DFT results

Crystal; Case; Functional; Remark; Result
α-cristobalite SiO2(101) with a single-silanol density of 4.9 nm⁻²; "band of the torsion of OH bonded to Si (the lower in wavenumber of 2 such; one mode per cell) at the reacting site after the step O-SiMe3* + SiH2(NEt2)2 → O-SiH2(NEt2)* + SiMe3(NEt2) (earlier: SiMe3(NMe2) binds at O-H and loses NMe2 as HNMe2), 1.6 nm² cell"; r²SCAN+rVV10; "such values missed their lab check in r2SCAN+rVV10; the product may have lower forms"; "harmonic vibrational wavenumber ν̃ 886 cm-1; harmonic frequency of the deuterated isotopologue (D replacing H) 648 cm-1"
hydroxylated m-HfO2(001) surface at a bridging OH coverage of 7.6 nm⁻²; loss peak (mostly the O-H stretch of OH bonded to two Hf) in the infrared difference spectrum (after less before, reacting groups only, field normal to the surface, 20 cm-1 line width) of the step O-H* + O-MoO2Cl* → (O)2MoO2* + HCl (earlier: MoO2Cl2 binds at O-H and loses Cl as HCl), 1.1 nm² cell; r²SCAN+rVV10; "such values missed their lab check in r2SCAN+rVV10; the product may have lower forms"; harmonic vibrational wavenumber ν̃ 3831 cm-1
gallium nitride; interstitial fluorine atom neighboring gallium-site silicon, charge 0, Cs symmetry, local vibrational mode: the 4th highest of 10 found about its light atoms, mostly of atoms other than the defect's Si and F; r2SCAN meta-GGA; "further local modes may be missing; may lie within the host's longitudinal optical band"; "ω_harm 779 cm-1; ω_harm (defect ²⁸Si → ³⁰Si) 778 cm-1"
(0001) face of beta-Si3N4 carrying 6.0 NH2 sites and 6.0 NH sites per nm²; "band of the bend of NH bonded to two Si (the higher in wavenumber of 2 such; 3 modes per cell) at the reacting site after the step N-H* + SiHCl3 → N-SiHCl2* + HCl, 1.5 nm² cell"; DFT (PBEsol); "such values missed their lab check in r2SCAN+rVV10; the product may have lower forms"; intensity-weighted ⟨ν̃_harm⟩ 1166 cm-1